| Formula | Case | Functional | Remark | Result |
|---|---|---|---|---|
| InGaZnO<sub>4</sub> in a low-density amorphous state at 5.53 g/cm³ | In atom (bonded to 5 O at 2.08 to 2.14 Å), no defects, quench #2 | r²SCAN | such values missed their lab check, which had only other elements; a learned potential made the glass | indium-115 quadrupolar coupling C_Q -209 MHz; asymmetry η<sub>Q</sub> of the quadrupole coupling tensor 0.60 |
| a-In–Ga–Zn–O with cation ratio In:Ga:Zn = 1:2:1 | In atom (bonded to 6 O; 3.52 Å from the defect) at an O vacancy holding one H (charge -1; as H on metal; the missing O was bonded to 1 In, 1 Ga and 1 Zn; nearest metals In at 2.0 Å, Zn at 2.1 Å, Ga at 2.6 Å, Ga at 3.2 Å and Zn at 3.5 Å) | HSE06 on r2SCAN geometries | such values missed their lab check, which had only other elements; a learned potential made the glass; metals trap two of the electrons, and in HSE06 such forms are almost never as stable as charge +1; includes a lasting rearrangement of the glass; the sign means little, as η is near 1 | indium-115 quadrupolar coupling C_Q -148 MHz |
| amorphous In-Ga oxide (In:Ga = 3:1) | In atom (bonded to 6 O at 2.13 to 2.43 Å), defect-free, quenched sample 3 | LAK on r2SCAN geometries | such values missed their lab check, which had only other elements; a learned potential made the glass | indium-115 quadrupolar coupling C_Q 114 MHz |
| a-In–Ga–Zn–O with cation ratio In:Ga:Zn = 5:1:6 | In atom (bonded to 5 O at 2.08 to 2.15 Å), no defects, quench #1 | r2SCAN with semicore states | such values missed their lab check, which had only other elements; a learned potential made the glass | indium-115 quadrupolar coupling C_Q 285 MHz |
| a-In–Ga–Zn–O with cation ratio In:Ga:Zn = 5:1:3 | In atom (bonded to 5 O; to 6 O without the defect; 2.49 Å from the defect) at an O vacancy holding one H (charge +1; as H on metal; the missing O was bonded to 2 In, 1 Ga and 1 Zn; nearest metals Ga at 2.0 Å, In at 2.3 Å, In at 2.5 Å, Zn at 2.5 Å and In at 3.4 Å) | HSE06 on r2SCAN geometries | such values missed their lab check, which had only other elements; a learned potential made the glass | indium-115 quadrupolar coupling C_Q 154 MHz |
| glassy In<sub>2</sub>O<sub>3</sub> | In atom (bonded to 6 O at 2.10 to 2.30 Å) (the higher in coupling of 2 such), no defects, quench #1 | HSE06 on r2SCAN geometries | such values missed their lab check, which had only other elements; a learned potential made the glass | indium-115 quadrupolar coupling C_Q 190 MHz |
| In-Zn-O in the amorphous phase (In:Zn at. ratio 1:1) | In atom (bonded to 6 O; 3.42 Å from the defect) at an O vacancy (charge 0; the missing O was bonded to 2 In and 1 Zn; nearest metals Zn at 1.7 Å, In at 1.7 Å, In at 2.1 Å, In at 3.2 Å and In at 3.4 Å) | r²SCAN | such values missed their lab check, which had only other elements; a learned potential made the glass | indium-115 quadrupolar coupling C_Q 180 MHz; asymmetry η<sub>Q</sub> of the quadrupole coupling tensor 0.64 |
| In-Zn-O in the amorphous phase (In:Zn at. ratio 1:3) | In atom (bonded to 5 O; 2.66 Å from the defect) at interstitial H (charge -1; as a hydroxyl; nearest metals In at 2.3 Å, Zn at 2.4 Å, Zn at 2.6 Å, In at 2.7 Å and Zn at 2.7 Å) | HSE06 on r2SCAN geometries | such values missed their lab check, which had only other elements; a learned potential made the glass; it may ionize in a larger cell; metals trap two of the electrons, and in HSE06 such forms are almost never as stable as charge +1 | indium-115 quadrupolar coupling C_Q 277 MHz |
| a-In–Ga–Zn–O with cation ratio In:Ga:Zn = 3:1:1 | In atom (bonded to 6 O; 2.09 Å from the defect) at an O vacancy holding one H (charge +1; as H on metal; the missing O was bonded to 3 In; nearest metals In at 2.1 Å, In at 2.1 Å, In at 2.1 Å, Ga at 3.5 Å and In at 3.8 Å) | HSE06 on r2SCAN geometries | such values missed their lab check, which had only other elements; a learned potential made the glass | indium-115 quadrupolar coupling C_Q 171 MHz |
| a-In–Ga–Zn–O with cation ratio In:Ga:Zn = 2:1:1 | In atom (with a share of the trapped electrons; neighbours O at 2.14, 2.23, 2.23 and 2.54 Å; nearest metal Ga at 2.80 Å; 1.75 Å from the defect) at an O vacancy holding one H (charge -1; as H on metal; the missing O was bonded to 2 In and 1 Ga; nearest metals Ga at 1.5 Å, In at 1.7 Å, In at 2.3 Å, Ga at 3.8 Å and In at 3.9 Å) | LAK on r2SCAN geometries | such values missed their lab check, which had only other elements; a learned potential made the glass; metals trap two of the electrons, and in HSE06 such forms are almost never as stable as charge +1 | indium-115 quadrupolar coupling C_Q -378 MHz; asymmetry η<sub>Q</sub> of the quadrupole coupling tensor 0.31 |
| a-In–Ga–Zn–O with cation ratio In:Ga:Zn = 10:1:1 | In atom (bonded to 6 O; to 5 O without the defect; 3.45 Å from the defect) at an O vacancy (charge +2; the missing O was bonded to 3 In; nearest metals In at 2.1 Å, In at 2.3 Å, In at 2.5 Å, In at 2.9 Å and In at 3.4 Å) | LAK on r2SCAN geometries | such values missed their lab check, which had only other elements; a learned potential made the glass | indium-115 quadrupolar coupling C_Q -331 MHz |
| a-In–Ga–Zn–O with cation ratio In:Ga:Zn = 3:1:2 | In atom (bonded to 6 O at 2.08 to 2.54 Å), no defects, quench #7 | r²SCAN | such values missed their lab check, which had only other elements; a learned potential made the glass | indium-115 quadrupolar coupling C_Q -147 MHz; asymmetry η<sub>Q</sub> of the quadrupole coupling tensor 0.68 |
| amorphous In-Ga oxide (In:Ga = 1:2) | In atom (bonded to 5 O; 3.73 Å from the defect) at interstitial H (charge -1; as a hydroxyl; nearest metals In at 2.6 Å, In at 2.7 Å, Ga at 2.9 Å, Ga at 3.0 Å and Ga at 3.2 Å) | r²SCAN | such values missed their lab check, which had only other elements; a learned potential made the glass; metals trap two of the electrons, and in HSE06 such forms are almost never as stable as charge +1; includes a lasting rearrangement of the glass | indium-115 quadrupolar coupling C_Q -162 MHz; asymmetry η<sub>Q</sub> of the quadrupole coupling tensor 0.67 |
| In-Ga-O in the amorphous phase (In:Ga at. ratio 1:1) | In atom (bonded to 5 O; 3.71 Å from the defect) at an O vacancy (charge +2; the missing O was bonded to 2 In and 1 Ga; nearest metals In at 2.2 Å, In at 2.4 Å, Ga at 2.8 Å, Ga at 3.1 Å and Ga at 3.4 Å) | HSE06 on r2SCAN geometries | such values missed their lab check, which had only other elements; a learned potential made the glass; includes a lasting rearrangement of the glass | indium-115 quadrupolar coupling C_Q -195 MHz |
| a-In–Ga–Zn–O with cation ratio In:Ga:Zn = 4:2:3 | In atom (neighbours O at 2.06, 2.06 and 2.11 Å; H at 1.73 Å; nearest metal Zn at 3.17 Å; 1.73 Å from the defect) at an O vacancy holding two H (charge 0; as two H on metals; the missing O was bonded to 4 In; nearest metals In at 2.1 Å, In at 2.2 Å, In at 2.6 Å, In at 2.6 Å and In at 3.3 Å) | HSE06 on r2SCAN geometries | such values missed their lab check, which had only other elements; a learned potential made the glass; the sign means little, as η is near 1 | indium-115 quadrupolar coupling C_Q 319 MHz; asymmetry η<sub>Q</sub> of the quadrupole coupling tensor 0.91 |
| a-In–Ga–Zn–O with cation ratio In:Ga:Zn = 2:3:1 | In atom (bonded to 6 O at 2.09 to 2.41 Å), no defects, quench #2 | r²SCAN | such values missed their lab check, which had only other elements; a learned potential made the glass | indium-115 quadrupolar coupling C_Q -249 MHz; asymmetry η<sub>Q</sub> of the quadrupole coupling tensor 0.37 |
| In-Ga-O in the amorphous phase (In:Ga at. ratio 2:1) | In atom (bonded to 6 O; 3.88 Å from the defect) at an O vacancy holding one H (charge +1; as H on metal; the missing O was bonded to 2 In and 1 Ga; nearest metals In at 2.0 Å, In at 2.1 Å, Ga at 2.8 Å, In at 3.1 Å and Ga at 3.2 Å) | LAK on r2SCAN geometries | such values missed their lab check, which had only other elements; a learned potential made the glass; includes a lasting rearrangement of the glass | indium-115 quadrupolar coupling C_Q -367 MHz |
| In-Zn-O in the amorphous phase (In:Zn at. ratio 5:1) | In atom (bonded to 6 O at 2.14 to 2.31 Å), no defects, quench #2 | r2SCAN with semicore states | such values missed their lab check, which had only other elements; a learned potential made the glass; the sign means little, as η is near 1 | indium-115 quadrupolar coupling C_Q 200 MHz |
| a-In–Ga–Zn–O with cation ratio In:Ga:Zn = 4:1:1 | In atom (bonded to 5 O; to 6 O without the defect; 2.82 Å from the defect) at interstitial H (charge +1; as a hydroxyl; nearest metals In at 2.6 Å, Zn at 2.6 Å, In at 2.7 Å, In at 2.8 Å and Ga at 3.2 Å) | r²SCAN | such values missed their lab check, which had only other elements; a learned potential made the glass | indium-115 quadrupolar coupling C_Q 222 MHz; asymmetry η<sub>Q</sub> of the quadrupole coupling tensor 0.81 |
| a-In–Ga–Zn–O with cation ratio In:Ga:Zn = 2:2:1 | In atom (bonded to 5 O and 1 H; to 5 O without the defect; 1.90 Å from the defect) at interstitial H (charge -1; as H on metal; nearest metals In at 1.8 Å, In at 1.9 Å, Ga at 2.7 Å, Ga at 3.2 Å and In at 3.4 Å) | HSE06 on r2SCAN geometries | such values missed their lab check, which had only other elements; a learned potential made the glass; usually not the lowest form at this charge | indium-115 quadrupolar coupling C_Q 202 MHz |
| amorphous In-Ga-Zn oxide (In:Ga:Zn = 1:1:2) | In atom (bonded to 4 O and 1 H; to 5 O without the defect; 2.21 Å from the defect) at an O vacancy holding one H (charge +1; as H on metal; the missing O was bonded to 1 In, 1 Ga and 2 Zn; nearest metals Zn at 2.0 Å, Zn at 2.0 Å, In at 2.2 Å, Ga at 2.5 Å and Zn at 3.4 Å) | LAK on r2SCAN geometries | such values missed their lab check, which had only other elements; a learned potential made the glass | indium-115 quadrupolar coupling C_Q 222 MHz |